Simulation summary

2×1-reconstructed Si(100) with both atoms of each dimer terminated by one Cl apiece, methylsilane adsorbed, 1.18 nm² supercell
functional: r2SCAN+rVV10
shortest distance from the molecule's Si to the surface's Cl: 3.71 Å